Relaxed structures from a DFT study of a vacancy of Pd in free-standing monolayer PdS2 (pentagonal)

They can include metastable forms and reference structures, such as a clean host or a free molecule. Learned potentials proposed many of the starting structures, and made any amorphous part.

A slab (Pd23S48), relaxed in rev-vdW-DF2:
71
Lattice="16.3053 11.1023 0 -16.3053 11.1023 0 0 0 17" pbc="T T F"
S -1.114 1.214 7.78
S -2.73 4.019 7.806
S 4.295 6.785 7.85
S 9.727 6.781 7.837
S 13.564 9.55 7.772
S 2.693 9.563 7.845
S 8.129 9.563 7.816
S 4.287 12.342 7.826
S 9.725 12.344 7.794
S 2.692 15.118 7.833
S 8.131 15.127 7.823
S -1.146 17.884 7.829
S 2.708 4.006 7.867
S -6.582 6.8 7.857
S -1.137 6.787 7.852
S -8.182 9.578 7.903
S -2.738 9.563 7.873
S -6.586 12.336 7.903
S -1.146 12.335 7.866
S -8.177 15.107 7.891
S -2.741 15.108 7.858
S 4.287 17.92 7.859
S -13.604 9.661 7.998
S -12.08 12.34 7.991
Pd -0.557 3.38 8.422
Pd 13.02 11.712 8.429
Pd 4.854 3.381 8.549
Pd -8.736 6.178 8.509
Pd -3.297 6.168 8.491
Pd 2.138 6.17 8.504
Pd 7.572 6.174 8.509
Pd -0.578 8.944 8.522
Pd -6.019 8.951 8.537
Pd 4.854 8.951 8.491
Pd 10.29 8.95 8.463
Pd -3.3 11.722 8.533
Pd 2.136 11.724 8.5
Pd 7.572 11.727 8.467
Pd -6.018 14.498 8.537
Pd -0.582 14.498 8.509
Pd 4.85 14.505 8.478
Pd 10.291 14.497 8.463
Pd -3.3 17.274 8.491
Pd 2.134 17.278 8.496
Pd -0.582 20.067 8.451
Pd -11.476 8.966 8.579
Pd -8.748 11.736 8.571
S 1.571 2.685 9.003
S -16.259 11.108 9.01
S -3.851 2.768 9.097
S -5.452 5.546 9.142
S -0.015 5.528 9.141
S 7.013 8.34 9.142
S 5.418 11.113 9.134
S 10.858 11.112 9.097
S 7.01 13.885 9.127
S 5.409 16.661 9.147
S -3.856 19.443 9.109
S 1.564 19.442 9.134
S 5.418 5.564 9.171
S -9.303 8.327 9.194
S -3.859 8.321 9.176
S 1.58 8.33 9.167
S -10.919 11.132 9.22
S -5.453 11.104 9.205
S -0.015 11.106 9.174
S -9.292 13.898 9.228
S -3.857 13.885 9.184
S 1.579 13.885 9.155
S -5.455 16.667 9.163
S -0.023 16.663 9.15
